DFT results

We ran MS1 on TiPt$_2$SSe$_5$ [P3m1, no. 156] and found that its D(E) averaged from about 0.4 eV below to about 0.4 eV above E$_F$ is 0.163 states/eV per atom.

When ordered Mg$_2$In$_{2.5}$Ga$_{0.5}$ [P-1, no. 2] is calculated with r²SCAN, the mean atomic volume is 23 Å^3/atom.

When the (101) face of Sc$_5$CuZn$_4$ [P4/mmm, no. 123] (film thickness 9.6 Å) is calculated with PET-MAD-S 1.6 (machine-learned potential), the E$_{surf}$ is 1.6 J/m2.

When the (100) face of ordered In$_{0.6}$Al$_{0.4}$P$_{0.4}$As$_{0.6}$ [Imm2, no. 44] (film thickness 4.1 Å) is calculated with HSE06, the calculated smallest valence-to-conduction band gap at the same k-point is 2.411 eV.

We ran AM05 on a neutral Al vacancy (next to 3 Al, 4 Pt and 3 Ru) in Ru3Pt4NiAl4 [Cm] (36-atom cell, from the pure elements) (remark: doubtful: it includes the strain energy of another functional's geometry) and found that its formation energy is 1.3 eV.

When Ag$_2$HgGeS$_2$Te$_2$ [Fmm2, no. 42] is calculated with r²SCAN (remark: without LO-TO splitting), the ω$_{max}$(Γ) is 340 cm^-1.

When a neutral As-on-In antisite (next to 4 P) in In4GaP4As [I-4m2] (30-atom cell) is calculated with HSE06, the calculated largest spacing between adjacent energy levels near the Fermi level is 0.635 eV and the calculated E$_{LUMO}$ − E$_{HOMO}$ is 0.635 eV.

We ran PBEsol on the (100) face of Ba$_3$SiCl$_2$ [Immm, no. 71] (film thickness 11.7 Å) and found that its work function is 2.2 eV.

When V substituting for Ti (site 3 of 3) in Mg2HfTi3O10 [Cm] (16.7% V) is calculated with HSE06, the lattice parameter a is 9.819 Å, the cell parameter along the b axis is 3.790 Å, the c is 10.09 Å, the average of the 6 shortest interatomic distances from the doping site is 1.958 Å and the change in average atomic volume is -0.365 %.

We ran r²SCAN on the (100) face of Ti$_2$TaNi$_2$Al$_5$ [P4/mbm, no. 127] (film thickness 17.2 Å) and found that its D(E) averaged from about 0.2 eV below to about 0.2 eV above E$_F$ is 0.561 states/eV per atom.

We ran r²SCAN on Ga substituting for C in B6C [R-3m] (25% Ga) (remark: doubtful: the average over energy may be far from the value at the Fermi level itself, and can even change the other way) and found that its D(E) averaged from about 0.4 eV below to about 0.4 eV above E$_F$ is 0.131 states/eV per atom.

We ran HSE06 on the (0001) face of Fe$_3$Al [P6$_3$/mmc, no. 194] (film thickness 10.3 Å) and found that its D(E) averaged from about 0.2 eV below to about 0.2 eV above E$_F$ is 0.375 states/eV per atom, its spin polarisation near the Fermi level is -2.80 % and its largest on-site spin moment is 3.158 Bohr magnetons.

We ran PBEsol on the (11-20) face of CdAlSbS [R3m, no. 160] (film thickness 4.3 Å) and found that its calculated bandgap energy is 2.2 eV.

When the (001) face of Cu$_4$MnSe$_4$ [I-42m, no. 121] (film thickness 16.7 Å) is calculated with BLYP, the work function is 4.1 eV.

We ran HSE06 on a La-for-Sr substitution (LaSr) in Sr$_3$MoO$_6$ [R-3, no. 148] (1/12 substitution) and found that its substitution energy is -1.4 eV.

Experiment gives TeI (C2/m) a band gap of 0.78 eV (β, single crystal, thermal gap from conductivity, electrical conductivity vs temperature). We ran r2SCAN+D4+SOC on beta-TeI and found that its calculated largest spacing between adjacent energy levels near the Fermi level is 0.791 eV and its calculated E$_{LUMO}$ − E$_{HOMO}$ is 0.791 eV.